DFT results

Ba2RuAlO6 (space group Fm-3m) (+3% shear strain between [110] and [001]) was studied in HSE06 (remark: not the ground state), where its mean nearest-neighbor separation equals 2.123 Å, its shortest Ba–neighbor distance in the first coordination shell equals 2.752 Å and its maximum first-shell Ba–neighbour separation r_max equals 2.811 Å.
Within r2SCAN, Rh₃Cu₆InSn₂ (space group C2/m) (+3% shear strain between [010] and [100]) is found to have a mean nearest-neighbor separation of 2.689 Å, a shortest Rh–neighbor distance in the first coordination shell of 2.686 Å and a maximum first-shell Rh–neighbour separation r_max of 2.777 Å.
Cu₃Al (space group Immm) (on the lattice of Au3Al) was studied in PBEsol, where its mean nearest-neighbor separation equals 2.765 Å and its mean bond length between the Cu site and its 12 nearest neighbours equals 2.871 Å.
Pb₄SnS₄Se (space group R3̄m) (+2% biaxial strain in the (0001) plane, other dimensions held) was studied in r2SCAN, where its mean nearest-neighbor separation equals 3.018 Å, its shortest Se–neighbor distance in the first coordination shell equals 3.101 Å and its maximum first-shell Se–neighbour separation r_max equals 3.101 Å.
La₂PdPt (space group Amm2) (on the lattice of La2PdCu) was studied in r2SCAN, where its mean nearest-neighbor separation equals 3.049 Å and its mean bond length between the Pt site and its 9 nearest neighbours equals 3.098 Å.
ZrAu4 (space group I4/m) (on the lattice of TiAu4) was studied in r2SCAN, where its mean nearest-neighbor separation equals 2.826 Å and its mean bond length between the Zr site and its 12 nearest neighbours equals 2.876 Å.
TiPt2Se5Te (space group Cm) (on the lattice of ZrPt2Se5Te) was studied in r²SCAN+D3(BJ), where its mean nearest-neighbor separation equals 2.517 Å and its mean bond length between the Ti site and its 8 nearest neighbours equals 2.802 Å.
Cd₃MgO₄ (space group Pmmm) (on the lattice of Ca3MgO4) was studied in HSE06, where its mean nearest-neighbor separation equals 2.286 Å and its mean bond length between the Cd site and its 6 nearest neighbours equals 2.367 Å.
Within r2SCAN, CdSn₃Se₄ (space group P4/mmm) (+1.5% shear strain between [100] and [001]) is found to have a mean nearest-neighbor separation of 2.886 Å, a shortest Se–neighbor distance in the first coordination shell of 2.829 Å and a maximum first-shell Se–neighbour separation r_max of 3.080 Å.
Within r2SCAN, TaWRu₄Ag₂ (space group C2/m) (on the lattice of TaWRu4Ir2) is found to have a mean nearest-neighbor separation of 2.726 Å and a mean bond length between the Ag site and its 12 nearest neighbours of 2.730 Å.
Within r2SCAN, copper cadmium germanium selenide (space group I4̄) (on the lattice of Cu2ZnGeSe4) is found to have a mean nearest-neighbor separation of 2.384 Å and a mean bond length between the Cd site and its 4 nearest neighbours of 2.582 Å.
B2 CoGa (space group Pm3̄m) (+6.75% shear strain between [001] and [110]) was studied in r2SCAN, where its mean nearest-neighbor separation equals 2.385 Å, its shortest Co–neighbor distance in the first coordination shell equals 2.385 Å and its maximum first-shell Co–neighbour separation r_max equals 2.542 Å.
Within r2SCAN, Rb2CdI3Cl (space group Immm) (on the lattice of Rb2MgI3Cl) is found to have a mean nearest-neighbor separation of 3.040 Å and a mean bond length between the Cd site and its 2 nearest neighbours of 2.497 Å.
MgCd₂S₃ (space group Immm) (+4.5% shear strain between [010] and [001]) was studied in r2SCAN, where its mean nearest-neighbor separation equals 2.659 Å, its shortest Mg–neighbor distance in the first coordination shell equals 2.631 Å and its maximum first-shell Mg–neighbour separation r_max equals 2.692 Å.
Within r2SCAN, Rb₂OsO₂F₄ (space group C2/m) (+1.5% shear strain between [010] and [100]) is found to have a mean nearest-neighbor separation of 2.113 Å, a shortest Rb–neighbor distance in the first coordination shell of 2.937 Å and a maximum first-shell Rb–neighbour separation r_max of 3.274 Å.
Within PBEsol, RbTaSCl₄ (space group C2) (+2% biaxial strain in the (010) plane, other dimensions held) is found to have a mean nearest-neighbor separation of 2.463 Å, a shortest Cl–neighbor distance in the first coordination shell of 2.362 Å and a maximum first-shell Cl–neighbour separation r_max of 2.368 Å.
CaScNi2Al4 (space group Amm2) (on the lattice of YScNi2Al4) was studied in r2SCAN, where its mean nearest-neighbor separation equals 2.486 Å and its mean bond length between the Ca site and its 13 nearest neighbours equals 3.080 Å.
Hg₄CdSeTe₄ (space group R3m) (+1.2% shear strain between [11-20] and [0001]) was studied in r2SCAN, where its mean nearest-neighbor separation equals 2.791 Å, its shortest Te–neighbor distance in the first coordination shell equals 2.824 Å and its maximum first-shell Te–neighbour separation r_max equals 2.853 Å.
Within r2SCAN, In3AlNSb3 (space group Amm2) (+1.5% shear strain between [010] and [001]) is found to have a mean nearest-neighbor separation of 2.426 Å, a shortest In–neighbor distance in the first coordination shell of 2.215 Å and a maximum first-shell In–neighbour separation r_max of 2.392 Å.
Cu₂ZnGeTe₃S (space group Cm) (+3.6% uniaxial strain along [010], other dimensions held) was studied in r2SCAN, where its mean nearest-neighbor separation equals 2.433 Å, its shortest S–neighbor distance in the first coordination shell equals 2.302 Å and its maximum first-shell S–neighbour separation r_max equals 2.410 Å.
ZnIn₂SnO₆ (space group R3) (+2.4% uniaxial strain along [0001], other dimensions held) was studied in r2SCAN, where its mean nearest-neighbor separation equals 2.059 Å, its shortest Zn–neighbor distance in the first coordination shell equals 2.034 Å and its maximum first-shell Zn–neighbour separation r_max equals 2.034 Å.
CaB2Se4 (space group Cccm) (on the lattice of CaB2S4) was studied in r2SCAN, where its mean nearest-neighbor separation equals 2.148 Å and its mean bond length between the Se site and its 2 nearest neighbours equals 2.031 Å.
RbLi₂ScAs₂ (space group P3̄m1) (on the lattice of RbLi2ScSb2) was studied in HSE06, where its mean nearest-neighbor separation equals 2.942 Å and its mean bond length between the As site and its 3 nearest neighbours equals 2.666 Å.
Mn5HgS2Te4 (space group P3m1) (on the lattice of Cd5HgS2Te4) was studied in HSE06, where its mean nearest-neighbor separation equals 2.685 Å and its mean bond length between the Mn site and its 4 nearest neighbours equals 2.733 Å.